HfZrTiPd2Ni2As4 (Pm) by HSE06 hybrid DFT (remark: doubtful: it includes the strain energy of another functional's geometry) → Zr2TiPd2Ni2As4–Hf2TiPd2Ni2As4 mixing energy (Pm endmembers as reference) -0.160 meV/atom